Relaxed structures from a DFT study of interstitial Cu at the threading mixed (a+c) dislocation in ZnO (P63mc)

They can include metastable forms and reference structures, such as a clean host or a free molecule. Learned potentials proposed many of the starting structures, and made any amorphous part.

The defect in the dipole's cell (CuO336Zn336, net moment 1 μB), relaxed in r2SCAN:
673
Lattice="19.4025 -19.5811 2.2742 19.1206 19.5811 -3.3933 0 0 10.4225" pbc="T T T"
O 21.909 9.303 -1.95
O 17.112 12.115 -1.954
O 23.573 12.124 -1.97
O 20.368 12.102 -1.895
O 15.722 15.012 -1.856
Zn 28.37 7.484 -1.767
O 18.98 14.904 -1.767
O 22.185 14.922 -1.786
Zn 13.815 10.294 -1.66
Zn 26.743 10.247 -1.606
O 20.918 17.721 -1.562
Zn 15.414 7.36 -1.51
O 17.718 17.74 -1.528
Zn 26.89 4.743 -1.377
Zn 25.164 7.485 -1.426
Zn 17.029 10.21 -1.4
Zn 23.53 10.258 -1.376
Zn 15.47 13.086 -1.406
Zn 25.202 13.058 -1.388
Zn 18.697 7.419 -1.305
Zn 21.956 7.458 -1.278
Zn 20.292 10.224 -1.308
Zn 18.74 13.01 -1.251
Zn 21.984 13.038 -1.254
Zn 23.729 4.69 -1.162
Zn 28.886 2.091 -1.061
Zn 20.509 4.669 -1.115
Zn 17.388 15.837 -1.097
Zn 20.589 15.831 -1.078
Zn 35.752 0.901 -0.93
Zn 32.541 1.249 -0.922
Zn 22.532 1.91 -0.865
Zn 25.716 1.942 -0.949
Zn 30.616 -0.548 -0.764
Zn 19.338 18.636 -0.829
O 32.918 4.763 -0.659
Zn 24.453 -0.875 -0.58
Zn 27.569 -0.775 -0.617
O 8.465 1.949 -0.51
O 11.657 1.898 -0.536
Zn 34.597 3.738 -0.414
O 7.23 4.71 -0.284
Zn 13.009 0.565 -0.223
O 10.559 4.632 -0.127
O 9.034 7.479 -0.091
Zn 6.865 0.937 0.025
Zn 10.038 0.882 0.003
O 29.883 4.778 0.019
O 10.7 10.321 0.047
Zn 17.009 -3.744 0.137
Zn 3.67 0.923 0.057
O 12.311 7.39 0.167
O 28.274 7.535 0.198
Zn 5.598 3.739 0.255
Zn 8.844 3.721 0.31
O 13.958 4.411 0.349
O 13.895 10.271 0.337
Zn 31.562 -6.351 0.44
Zn 31.579 3.988 0.427
Zn 7.368 6.546 0.431
O 26.674 10.296 0.362
Zn 12.13 3.578 0.514
O 15.479 7.352 0.488
O 25.125 7.49 0.541
O 12.347 -4.733 0.641
O 26.855 4.718 0.589
Zn 10.598 6.475 0.601
Zn 29.948 6.634 0.62
O 17.075 10.217 0.588
O 23.496 10.284 0.597
O 15.565 13.107 0.593
O 25.143 13.115 0.586
Zn 15.574 -6.581 0.681
O 18.725 7.402 0.68
O 21.952 7.449 0.697
O 20.296 10.238 0.671
O 18.761 13.049 0.734
O 21.961 13.081 0.723
O 10.749 -7.497 0.806
O 33.944 -1.653 0.772
O 17.245 4.551 0.769
O 23.733 4.658 0.812
Zn 12.232 9.282 0.792
Zn 28.345 9.383 0.82
O 28.966 1.986 0.914
O 20.525 4.626 0.868
Zn 13.826 6.329 0.938
O 17.445 15.894 0.888
O 20.585 15.891 0.902
Zn 14.045 -3.923 1.046
O 32.588 1.334 1.045
O 25.753 1.884 1.032
Zn 13.879 12.125 0.991
O 35.795 1.044 1.051
O 19.358 1.836 1.143
O 22.559 1.855 1.117
Zn 28.498 3.859 1.146
Zn 26.783 6.605 1.081
Zn 15.422 9.242 1.092
Zn 25.138 9.352 1.137
O 19.307 18.7 1.147
O 7.604 -7.473 1.197
Zn 12.427 -6.595 1.224
O 9.31 -4.694 1.219
O 30.611 -0.54 1.186
O 16.156 1.726 1.171
Cu 31.348 -3.694 1.257
Zn 33.717 -3.528 1.27
O 27.595 -0.835 1.345
Zn 17.083 6.468 1.258
Zn 23.586 6.546 1.319
Zn 18.679 9.285 1.271
Zn 21.927 9.322 1.287
Zn 17.124 12.069 1.257
Zn 20.376 12.088 1.337
Zn 23.593 12.125 1.269
Zn 10.826 -9.349 1.407
O 24.482 -0.941 1.397
Zn 15.577 3.63 1.351
Zn 20.353 6.523 1.375
O 6.229 -4.64 1.489
O 11.333 -1.949 1.515
O 14.913 -1.375 1.542
O 18.096 -1.015 1.538
O 21.3 -0.954 1.457
Zn 35.595 -0.86 1.499
Zn 18.894 3.729 1.544
Zn 25.36 3.765 1.457
O 34.529 3.877 1.541
Zn 15.882 14.86 1.452
Zn 19.015 14.865 1.475
Zn 22.193 14.897 1.454
O 29.463 -3.456 1.599
Zn 32.486 -0.664 1.61
Zn 22.155 3.741 1.56
Zn 9.263 -6.578 1.713
O 23.277 -3.746 1.726
O 26.478 -3.737 1.73
O 8.184 -1.823 1.667
O 12.965 0.592 1.731
Zn 27.421 1.076 1.746
Zn 17.722 17.679 1.705
Zn 20.911 17.684 1.675
Zn 10.957 -3.838 1.769
O 20.093 -3.757 1.831
O 4.994 -1.831 1.775
Zn 24.188 0.965 1.814
Zn 30.703 1.519 1.771
Zn 34.233 1.959 1.848
O 25.126 -6.547 1.948
Zn 17.81 0.91 1.911
Zn 20.978 0.952 1.869
O 23.365 -14.882 1.97
O 21.886 -6.553 2.001
O 3.697 0.967 2.036
O 6.895 0.989 2.003
O 10.057 0.959 1.973
O 20.144 -14.892 2.058
O 21.901 -12.119 2.115
O 25.15 -12.098 2.076
O 23.563 -9.334 2.079
O 26.832 -9.306 2.113
O 28.417 -6.471 2.072
O 16.946 -3.881 2.095
Zn 7.847 -3.711 2.103
Zn 26.1 -1.827 2.116
Zn 29.261 -1.597 2.083
Zn 14.849 0.635 2.095
O 20.334 -9.35 2.201
O 18.681 -6.597 2.212
Zn 19.736 -1.857 2.247
Zn 22.917 -1.847 2.162
O 5.622 3.787 2.238
O 16.979 -14.842 2.271
O 18.69 -12.101 2.298
Zn 4.67 -3.718 2.257
Zn 13.048 -1.451 2.336
O 31.383 3.675 2.272
O 8.888 3.789 2.299
Zn 19.864 -18.688 2.391
Zn 24.892 -4.645 2.432
Zn 16.571 -1.972 2.363
Zn 9.84 -0.965 2.35
Zn 6.613 -0.913 2.447
O 7.39 6.584 2.413
O 17.112 -9.337 2.486
O 31.755 -6.388 2.498
Zn 21.715 -4.655 2.491
Zn 28.157 -4.544 2.51
Zn 3.405 -0.928 2.513
O 12.215 3.683 2.516
Zn 21.777 -15.873 2.568
O 15.488 -12.084 2.637
Zn 23.522 -7.45 2.64
Zn 26.768 -7.403 2.649
O 15.485 -6.549 2.645
Zn 33.057 4.642 2.599
O 10.644 6.512 2.588
O 29.86 6.53 2.587
Zn 18.589 -15.899 2.698
Zn 23.539 -13.053 2.681
Zn 25.199 -10.232 2.714
Zn 18.605 -4.701 2.691
Zn 11.737 1.751 2.685
Zn 5.304 1.892 2.723
Zn 8.505 1.884 2.723
Zn 20.326 -13.076 2.788
Zn 21.978 -10.268 2.765
Zn 28.438 -10.221 2.819
Zn 20.339 -7.478 2.777
Zn 2.105 1.865 2.768
O 12.287 9.287 2.789
O 28.269 9.318 2.786
O 13.922 -9.31 2.91
Zn 30.032 -7.339 2.873
O 13.845 -3.66 2.899
Zn 7.248 4.684 2.941
O 13.885 6.329 2.941
Zn 17.153 -13.05 3.044
Zn 18.778 -10.262 2.966
O 26.707 6.519 3.049
O 13.91 12.17 2.989
O 12.32 -12.052 3.113
Zn 17.159 -7.476 3.085
O 28.366 3.696 3.118
Zn 10.541 4.591 3.086
Zn 9.008 7.477 3.126
O 15.461 9.24 3.087
O 25.093 9.314 3.105
O 12.337 -6.506 3.192
Zn 15.496 -4.663 3.194
O 17.118 6.433 3.247
O 17.133 12.097 3.248
O 23.575 12.123 3.241
Zn 15.595 -10.252 3.32
Zn 32.173 -4.621 3.306
O 33.812 -3.529 3.252
Zn 30.05 4.7 3.267
O 23.545 6.486 3.292
O 18.692 9.275 3.254
O 21.912 9.3 3.262
Zn 10.651 10.319 3.253
O 20.374 12.101 3.316
O 10.741 -9.282 3.373
O 15.645 3.551 3.357
O 25.292 3.662 3.429
O 20.348 6.48 3.354
Zn 12.246 7.38 3.376
Zn 28.369 7.482 3.444
O 22.181 14.922 3.43
O 15.718 14.956 3.423
Zn 13.997 -12.998 3.484
O 35.579 -0.804 3.471
O 18.905 3.662 3.533
O 22.124 3.668 3.541
Zn 13.843 4.408 3.531
O 18.964 14.908 3.459
Zn 14.007 -7.471 3.557
O 32.485 -0.606 3.574
Zn 26.744 10.246 3.607
Zn 13.83 10.263 3.576
O 9.176 -6.502 3.68
O 10.814 -3.7 3.731
O 27.365 0.921 3.733
O 30.63 1.324 3.741
Zn 15.418 7.346 3.707
O 17.699 17.724 3.689
O 20.911 17.718 3.657
Zn 12.416 -10.217 3.775
O 20.939 0.872 3.848
O 24.134 0.874 3.795
O 34.24 2.087 3.824
Zn 26.896 4.736 3.835
Zn 25.167 7.481 3.786
Zn 17.04 10.198 3.817
Zn 23.532 10.257 3.837
Zn 15.493 13.032 3.845
Zn 25.204 13.057 3.825
Zn 12.518 -4.675 3.891
O 17.773 0.837 3.887
Zn 18.702 7.413 3.909
Zn 21.96 7.454 3.934
Zn 20.297 10.223 3.906
Zn 17.212 4.604 3.982
Zn 18.746 13.007 3.964
Zn 21.988 13.037 3.96
Zn 10.851 -7.452 4.054
O 7.759 -3.629 4.074
O 22.892 -1.918 4.14
O 26.105 -1.908 4.096
O 29.324 -1.881 4.078
Zn 33.947 -1.734 4.052
O 14.772 0.58 4.054
Zn 20.516 4.664 4.097
Zn 23.739 4.681 4.05
Zn 20.581 15.829 4.142
O 4.621 -3.652 4.233
O 19.695 -1.933 4.224
Zn 28.904 2.083 4.16
Zn 17.353 15.828 4.15
O 16.577 -2.102 4.337
O 12.961 -1.314 4.297
O 9.749 -0.872 4.335
Zn 35.795 0.958 4.303
Zn 32.55 1.283 4.284
Zn 22.549 1.901 4.346
Zn 25.745 1.917 4.265
O 19.889 -18.627 4.371
Zn 7.651 -7.459 4.444
O 24.918 -4.677 4.412
O 6.543 -0.838 4.426
Zn 30.689 -0.571 4.424
Zn 16.146 1.86 4.383
Zn 19.348 1.906 4.37
Zn 19.32 18.628 4.38
O 21.789 -15.824 4.546
Zn 9.349 -4.722 4.469
O 21.677 -4.696 4.463
O 28.28 -4.602 4.507
O 3.357 -0.863 4.49
O 23.5 -7.455 4.617
O 26.78 -7.415 4.638
Zn 24.505 -0.888 4.632
Zn 27.687 -0.844 4.589
O 32.915 4.772 4.55
O 18.584 -15.817 4.671
O 23.541 -13.016 4.658
O 21.952 -10.248 4.737
O 25.202 -10.214 4.694
O 20.278 -7.49 4.745
O 18.515 -4.761 4.656
Zn 6.235 -4.661 4.732
Zn 21.305 -0.888 4.687
O 2.059 1.92 4.744
O 5.262 1.946 4.7
O 11.662 1.898 4.676
O 8.47 1.95 4.701
O 20.307 -13.032 4.761
O 28.469 -10.209 4.806
Zn 11.256 -2.074 4.759
Zn 14.888 -1.297 4.778
Zn 18.093 -0.907 4.763
Zn 34.601 3.763 4.797
O 18.723 -10.251 4.934
O 30.095 -7.371 4.872
Zn 26.548 -3.668 4.921
Zn 8.152 -1.874 4.9
O 7.233 4.71 4.925
O 17.101 -13.003 5.009
Zn 23.302 -3.685 4.954
Zn 4.975 -1.867 5.009
Zn 13.013 0.565 4.987
Zn 18.32 -17.712 5.137
O 17.065 -7.514 5.051
O 15.338 -4.775 5.146
Zn 20.114 -3.678 5.066
Zn 29.892 -3.581 5.116
O 10.562 4.633 5.084
O 9.033 7.473 5.116
Zn 23.409 -14.906 5.204
Zn 21.902 -6.495 5.237
Zn 25.123 -6.487 5.182
O 31.78 -4.449 5.2
Zn 6.872 0.938 5.237
Zn 10.043 0.883 5.214
O 29.875 4.777 5.228
O 10.692 10.301 5.246
Zn 20.216 -14.919 5.297
Zn 25.16 -12.091 5.306
O 15.508 -10.274 5.285
Zn 23.576 -9.296 5.313
Zn 26.813 -9.271 5.337
Zn 28.381 -6.446 5.269
Zn 17.019 -3.746 5.347
Zn 3.681 0.925 5.269
O 13.893 -13.049 5.447
Zn 21.943 -12.114 5.354
Zn 20.376 -9.32 5.443
O 12.312 7.392 5.378
O 28.271 7.537 5.409
Zn 17.079 -14.892 5.516
Zn 18.762 -12.111 5.542
O 13.896 -7.522 5.52
Zn 18.726 -6.541 5.457
Zn 5.601 3.741 5.467
Zn 8.846 3.722 5.521
Zn 31.577 4.004 5.642
O 13.96 4.415 5.56
Zn 7.367 6.545 5.642
O 13.876 10.305 5.569
O 26.671 10.298 5.574
O 12.322 -10.271 5.739
Zn 17.182 -9.347 5.73
Zn 31.632 -6.418 5.69
Zn 12.132 3.579 5.725
O 15.476 7.367 5.704
O 26.857 4.717 5.8
Zn 10.599 6.476 5.811
Zn 29.943 6.634 5.832
O 25.124 7.491 5.752
O 17.067 10.236 5.804
O 23.493 10.287 5.809
O 15.517 13.108 5.829
O 25.137 13.117 5.798
Zn 15.577 -12.134 5.882
Zn 15.578 -6.583 5.893
O 12.346 -4.736 5.851
O 18.723 7.411 5.893
O 21.952 7.452 5.909
O 20.291 10.247 5.884
O 18.739 13.054 5.945
O 21.95 13.084 5.936
O 10.749 -7.499 6.018
O 33.881 -1.719 6.027
O 17.246 4.558 5.982
O 23.737 4.656 6.023
Zn 12.228 9.284 6.007
Zn 28.343 9.384 6.032
O 28.971 1.979 6.133
O 20.527 4.629 6.08
Zn 13.827 6.333 6.15
O 17.296 15.882 6.127
O 20.528 15.886 6.12
Zn 14.008 -9.36 6.156
Zn 33.456 -3.65 6.188
O 25.77 1.87 6.244
Zn 13.798 12.197 6.208
Zn 14.047 -3.931 6.255
O 35.787 1.002 6.283
O 32.589 1.333 6.257
O 22.566 1.855 6.327
Zn 26.781 6.603 6.292
Zn 15.409 9.266 6.3
Zn 25.135 9.354 6.348
Zn 12.422 -12.115 6.361
O 7.605 -7.474 6.409
Zn 12.428 -6.597 6.436
O 9.31 -4.695 6.431
O 30.634 -0.565 6.377
O 16.158 1.728 6.382
O 19.362 1.839 6.354
Zn 28.495 3.852 6.362
O 19.26 18.688 6.357
Zn 17.08 6.476 6.469
Zn 23.585 6.545 6.529
Zn 18.669 9.298 6.481
Zn 21.922 9.327 6.497
Zn 17.09 12.1 6.477
Zn 20.358 12.101 6.548
Zn 23.584 12.13 6.481
Zn 10.825 -9.35 6.618
O 24.509 -0.944 6.61
O 27.659 -0.897 6.552
Zn 15.578 3.633 6.561
Zn 20.351 6.527 6.585
Zn 15.575 14.955 6.551
O 6.228 -4.641 6.702
O 11.335 -1.951 6.727
O 18.104 -1.013 6.749
O 21.312 -0.953 6.667
Zn 35.551 -0.913 6.722
Zn 25.364 3.754 6.661
Zn 18.917 14.882 6.672
Zn 22.155 14.906 6.662
O 14.919 -1.369 6.755
Zn 18.895 3.732 6.753
Zn 22.157 3.742 6.769
O 34.531 3.873 6.752
Zn 9.263 -6.579 6.925
O 23.305 -3.745 6.933
O 26.537 -3.737 6.902
O 8.184 -1.824 6.879
Zn 32.493 -0.641 6.855
O 12.966 0.592 6.941
Zn 27.436 1.026 6.934
Zn 17.662 17.674 6.911
Zn 20.878 17.684 6.881
Zn 10.957 -3.84 6.981
O 20.106 -3.755 7.042
O 4.992 -1.833 6.989
Zn 24.196 0.962 7.021
Zn 30.701 1.504 6.982
O 18.277 -17.644 7.112
O 29.855 -3.647 7.126
Zn 17.813 0.912 7.121
Zn 20.982 0.952 7.077
Zn 34.236 1.958 7.056
O 23.371 -14.878 7.18
O 21.892 -6.549 7.212
O 25.137 -6.543 7.162
Zn 29.34 -1.701 7.232
O 3.695 0.964 7.25
O 6.895 0.987 7.215
O 10.058 0.957 7.185
O 20.156 -14.88 7.268
O 21.905 -12.112 7.325
O 25.151 -12.098 7.285
O 23.565 -9.327 7.288
O 26.827 -9.311 7.32
O 28.414 -6.526 7.254
O 16.953 -3.879 7.306
Zn 7.847 -3.713 7.316
Zn 26.126 -1.835 7.323
Zn 14.85 0.637 7.308
O 20.337 -9.344 7.412
O 18.685 -6.594 7.423
Zn 22.932 -1.847 7.364
O 16.987 -14.83 7.482
O 18.694 -12.094 7.509
Zn 4.668 -3.719 7.472
Zn 19.746 -1.856 7.456
Zn 13.051 -1.453 7.545
O 31.384 3.681 7.481
O 5.62 3.782 7.45
O 8.888 3.786 7.51
Zn 19.884 -18.677 7.604
Zn 24.933 -4.633 7.63
Zn 28.171 -4.597 7.623
Zn 16.577 -1.97 7.572
Zn 9.841 -0.967 7.562
O 7.385 6.575 7.624
O 17.113 -9.333 7.697
O 31.677 -6.396 7.659
Zn 21.736 -4.648 7.697
Zn 3.4 -0.93 7.726
Zn 6.612 -0.915 7.659
O 12.216 3.682 7.728
Zn 21.784 -15.868 7.78
O 15.488 -12.079 7.848
Zn 33.059 4.64 7.813
O 10.644 6.508 7.799
O 29.861 6.533 7.797
Zn 18.603 -15.876 7.915
Zn 23.541 -13.05 7.893
Zn 25.196 -10.233 7.926
Zn 23.529 -7.441 7.853
Zn 26.765 -7.413 7.882
O 15.486 -6.545 7.857
Zn 18.615 -4.697 7.9
Zn 11.739 1.749 7.896
Zn 5.302 1.888 7.935
Zn 8.506 1.881 7.935
Zn 20.331 -13.065 8
Zn 21.981 -10.26 7.976
Zn 28.431 -10.23 8.027
Zn 20.344 -7.472 7.989
Zn 2.1 1.86 7.98
O 12.279 9.286 8.003
O 28.269 9.32 7.997
O 13.921 -9.308 8.121
Zn 30.006 -7.373 8.111
Zn 31.509 -4.436 8.109
O 13.845 -3.658 8.105
Zn 18.78 -10.254 8.177
O 33.375 -3.623 8.197
Zn 7.246 4.677 8.153
O 13.885 6.331 8.152
O 13.847 12.224 8.215
Zn 17.156 -13.037 8.256
O 12.317 -12.05 8.325
Zn 17.162 -7.47 8.296
O 28.365 3.712 8.33
Zn 10.542 4.587 8.297
O 26.706 6.526 8.26
Zn 9.004 7.462 8.34
O 15.447 9.257 8.294
O 25.092 9.317 8.316
O 12.336 -6.504 8.404
Zn 15.499 -4.658 8.403
Zn 15.595 -10.246 8.532
Zn 30.054 4.704 8.479
O 17.112 6.44 8.457
O 23.541 6.493 8.502
O 18.683 9.283 8.465
Zn 10.631 10.297 8.472
O 10.739 -9.28 8.585
O 15.644 3.554 8.567
O 25.282 3.68 8.633
O 20.343 6.486 8.564
Zn 12.245 7.379 8.588
Zn 13.997 -12.989 8.696
O 35.465 -0.879 8.689
O 18.899 3.667 8.742
O 22.116 3.674 8.75
Zn 13.843 4.41 8.742
Zn 14.007 -7.467 8.768
O 32.414 -0.645 8.816
O 9.173 -6.502 8.892
O 10.812 -3.701 8.943
O 27.325 0.962 8.918
Zn 12.414 -10.215 8.986
O 24.114 0.885 9.002
O 30.618 1.338 8.95
O 34.222 2.067 9.029
Zn 12.519 -4.672 9.103
O 17.766 0.839 9.097
O 20.926 0.876 9.056
Zn 33.809 -1.901 9.196
O 29.179 -1.742 9.2
Zn 17.207 4.61 9.191
Zn 10.849 -7.45 9.265
O 7.75 -3.63 9.286
O 22.855 -1.918 9.342
O 26.038 -1.908 9.302
O 14.767 0.583 9.267
O 4.599 -3.653 9.447
O 19.677 -1.932 9.432
O 16.57 -2.101 9.547
O 12.956 -1.313 9.506
O 9.743 -0.873 9.547
O 19.884 -18.635 9.585
O 24.815 -4.699 9.605
O 27.959 -4.702 9.596
O 6.532 -0.839 9.638
Zn 16.141 1.864 9.594
Zn 19.338 1.911 9.581
Zn 7.646 -7.457 9.656
Zn 9.343 -4.721 9.68
O 21.635 -4.706 9.668
O 3.335 -0.868 9.703
O 21.785 -15.83 9.759
O 23.48 -7.469 9.828
O 18.58 -15.831 9.888
O 23.536 -13.024 9.869
O 21.945 -10.256 9.949
O 25.19 -10.23 9.905
O 26.748 -7.445 9.866
O 18.497 -4.765 9.864
Zn 6.22 -4.657 9.943
Zn 21.28 -0.881 9.899
O 5.254 1.944 9.913
O 20.303 -13.039 9.973
O 28.455 -10.233 10.015
O 20.268 -7.496 9.957
O 31.103 -4.602 10.005
Zn 29.397 -3.49 10.038
Zn 11.252 -2.073 9.97
Zn 14.882 -1.296 9.986
Zn 18.081 -0.903 9.974
O 2.043 1.912 9.956
O 18.719 -10.255 10.145
O 30.029 -7.413 10.107
Zn 8.144 -1.873 10.111
O 17.1 -13.006 10.22
Zn 23.24 -3.679 10.169
Zn 26.389 -3.666 10.173
Zn 4.96 -1.866 10.219
O 17.059 -7.515 10.262
Zn 20.089 -3.676 10.278
Zn 18.311 -17.727 10.353
Zn 23.406 -14.912 10.416
Zn 21.892 -6.497 10.447
Zn 25.103 -6.493 10.386
O 15.329 -4.774 10.356
Zn 20.212 -14.926 10.511
Zn 25.155 -12.102 10.519
O 15.507 -10.276 10.496
Zn 23.57 -9.305 10.525
Zn 26.804 -9.293 10.55
Zn 28.342 -6.435 10.495
Zn 21.939 -12.12 10.566
Zn 17.079 -14.894 10.73
O 13.894 -13.05 10.658
Zn 20.372 -9.324 10.655
O 13.894 -7.522 10.731
Zn 18.72 -6.541 10.668
Zn 18.76 -12.114 10.754
O 12.322 -10.27 10.95
Zn 17.18 -9.347 10.942
Zn 15.578 -12.134 11.095
Zn 14.008 -9.36 11.367
Zn 12.424 -12.114 11.571
O 18.243 -17.673 12.325
